Simulation summary

According to DFT-LDA, a (0001) film of BaSn3 (about 8 Å thick, with Ga for the outermost Sn) (remark: doubtful) has an average DOS within approximately ±0.2 eV of the Fermi level of 0.382 states/eV per atom.
According to r2SCAN meta-GGA, a (001)-oriented surface of Au<sub>3</sub>Ag<sub>2</sub>Zn<sub>2</sub> (space group C2/m) (film 6.3 angstroms in thickness) (remark: doubtful) has an average DOS within approximately ±0.2 eV of the Fermi level of 0.367 states/eV per atom.
At the vdW-DF2 level, a (100)-oriented surface of Co<sub>4</sub>Ni (space group C2/m) (film 3.5 angstroms in thickness) shows an average DOS within approximately ±0.2 eV of the Fermi level of 1.307 states/eV per atom, a spin polarisation of the electronic states near the Fermi level of -77.18 % and a maximum local spin moment of 1.820 μ_B.
According to DFT (PBEsol), a (10-10)-oriented surface of TaCo<sub>3</sub> (space group P6<sub>3</sub>/mmc) (film 8.8 angstroms in thickness) has an average DOS within approximately ±0.2 eV of the Fermi level of 1.239 states/eV per atom, a spin polarisation of the electronic states near the Fermi level of -39.35 % and a maximum local spin moment of 1.452 μ_B.
According to r²SCAN+SOC, a (010)-oriented surface of Nb<sub>3</sub>Pd (space group Cmmm) (film 6.6 angstroms in thickness) has an average DOS within approximately ±0.2 eV of the Fermi level of 0.953 states/eV per atom.
At the HSE06 hybrid DFT level, a (11-20)-oriented surface of BaRhPd<sub>2</sub>Ga<sub>4</sub> (space group R-3m) (film 4.2 angstroms in thickness) shows an average DOS within approximately ±0.2 eV of the Fermi level of 0.501 states/eV per atom.
According to DFT (PBEsol), a (11-20)-oriented surface of BaRhAg<sub>2</sub>In<sub>4</sub> (space group R-3m) (film 6.9 angstroms in thickness) has an average DOS within approximately ±0.2 eV of the Fermi level of 0.551 states/eV per atom.
According to mBEEF, Zr<sub>2</sub>Ag<sub>3</sub> (space group P4/nmm) has an average DOS within approximately ±0.2 eV of the Fermi level of 0.594 states/eV per atom.
At the HSE12s level, the (010) surface of SrCa3Zn (space group Cm) (4.1 Å film) (remark: doubtful) shows an average DOS within approximately ±0.2 eV of the Fermi level of 0.869 states/eV per atom.
According to HSE06 hybrid DFT, a (010)-oriented surface of Ca<sub>2</sub>PdCuAl<sub>4</sub> (space group Amm2) (film 8.3 angstroms in thickness) has an average DOS within approximately ±0.2 eV of the Fermi level of 0.448 states/eV per atom.
According to r2SCAN meta-GGA, a (100)-oriented surface of Ta<sub>7</sub>Mo (space group I4/mmm) (film 6.9 angstroms in thickness) (remark: doubtful) has an average DOS within approximately ±0.2 eV of the Fermi level of 1.138 states/eV per atom.
At the HSE06 hybrid DFT level, a slab cut parallel to the (001) plane of Au<sub>2</sub>Al (≈11-Å-thick layer) shows an average DOS within approximately ±0.2 eV of the Fermi level of 0.202 states/eV per atom.
At the HSE06 hybrid DFT level, a (100)-oriented surface of Nb<sub>2</sub>CuSi<sub>2</sub> (space group Immm) (film 3.7 angstroms in thickness) shows an average DOS within approximately ±0.2 eV of the Fermi level of 0.745 states/eV per atom.
At the HSE06 hybrid DFT level, a (100)-oriented surface of Mn<sub>3</sub>B<sub>4</sub> (space group Immm) (film 4.4 angstroms in thickness) shows an average DOS within approximately ±0.2 eV of the Fermi level of 0.194 states/eV per atom, a spin polarisation of the electronic states near the Fermi level of 20.02 % and a maximum local spin moment of 3.614 μ_B.
At the HSE06 hybrid DFT level, the (110) surface of TiPtAu (space group P4/nmm) (9.5 Å film) (remark: doubtful) shows an average DOS within approximately ±0.2 eV of the Fermi level of 0.447 states/eV per atom.
At the DFT (PBEsol) level, a (100)-oriented surface of PtNi<sub>3</sub>Al<sub>4</sub> (space group I4/mmm) (film 4.1 angstroms in thickness) shows an average DOS within approximately ±0.2 eV of the Fermi level of 0.672 states/eV per atom.
At the HISS level, MgRuNiGa (space group F-43m) shows an average DOS within approximately ±0.2 eV of the Fermi level of 0.264 states/eV per atom and a mean magnitude of the group velocity on the Fermi surface of 8.495 10⁵ m/s.
According to r2SCAN meta-GGA, Ti<sub>3</sub>InAl<sub>2</sub> (space group P4/mmm) has an average DOS within approximately ±0.2 eV of the Fermi level of 0.754 states/eV per atom.
At the DFT (PBEsol) level, the (11-20) surface of Sr2P (space group R-3m) (4.5 Å film) shows an average DOS within approximately ±0.2 eV of the Fermi level of 0.641 states/eV per atom.
According to r2SCAN meta-GGA, a (11-20)-oriented surface of Sc<sub>2</sub>PBi (space group P6<sub>3</sub>/mmc) (film 7.6 angstroms in thickness) has an average DOS within approximately ±0.2 eV of the Fermi level of 0.187 states/eV per atom.
According to r²SCAN+SOC, a (101)-oriented surface of ordered TiIn<sub>0.8</sub>Al<sub>0.2</sub> (space group P4/mmm) (film 11.6 angstroms in thickness) has an average DOS within approximately ±0.2 eV of the Fermi level of 0.819 states/eV per atom.
At the HSE06 hybrid DFT level, a (101)-oriented surface of V<sub>8</sub>Pt (space group I4/mmm) (film 5.7 angstroms in thickness) shows an average DOS within approximately ±0.2 eV of the Fermi level of 0.739 states/eV per atom.
According to HSEsol, the (11-20) surface of Mg4Ag3Sn (space group R-3m) (4.7 Å film) has an average DOS within approximately ±0.2 eV of the Fermi level of 0.301 states/eV per atom.
At the DFT (PBEsol) level, a (110)-oriented surface of Ti<sub>8</sub>Nb (space group I4/mmm) (film 18.4 angstroms in thickness) shows an average DOS within approximately ±0.2 eV of the Fermi level of 1.778 states/eV per atom.
According to r2SCAN meta-GGA, a (001)-oriented surface of PdNi (space group C2/m) (film 8.6 angstroms in thickness) has an average DOS within approximately ±0.2 eV of the Fermi level of 0.853 states/eV per atom, a spin polarisation of the electronic states near the Fermi level of -68.43 % and a maximum local spin moment of 0.978 μ_B.
According to r2SCAN meta-GGA, a slab cut parallel to the (100) plane of Hf<sub>2</sub>TaSi<sub>2</sub> (~14 Å thick, indexed on the ordered crystal's axes, outermost Hf replaced by Zr) has an average DOS within approximately ±0.2 eV of the Fermi level of 0.660 states/eV per atom.
According to r²SCAN+SOC, a (110)-oriented surface of Sc<sub>2</sub>ZrPd (space group P4/mmm) (film 11.6 angstroms in thickness) has an average DOS within approximately ±0.2 eV of the Fermi level of 1.094 states/eV per atom.
According to DFT (PBEsol), a slab cut parallel to the (110) plane of Ba<sub>3</sub>Ag<sub>5</sub> (about 9 Å thick, with calcium in place of the outermost barium) has an average DOS within approximately ±0.2 eV of the Fermi level of 0.491 states/eV per atom.
According to MS-B86bl, a (100)-oriented surface of BaNi<sub>3</sub>P<sub>2</sub> (space group C2/m) (film 6.6 angstroms in thickness) has an average DOS within approximately ±0.2 eV of the Fermi level of 0.606 states/eV per atom.
According to DFT (PBEsol), a slab cut parallel to the (001) plane of Mg<sub>2</sub>Sc<sub>2</sub>Zr (film thickness ~11 Å, plane indexed on the ordered lattice) has an average DOS within approximately ±0.2 eV of the Fermi level of 1.147 states/eV per atom.
According to HSEsol, Sr<sub>2</sub>BiF<sub>2</sub> (space group I4/mmm) has an average DOS within approximately ±0.2 eV of the Fermi level of 0.130 states/eV per atom.
At the r²SCAN+SOC level, a (110)-oriented surface of TiV<sub>2</sub>Ir (space group Ama2) (film 9.8 angstroms in thickness) shows an average DOS within approximately ±0.2 eV of the Fermi level of 1.044 states/eV per atom.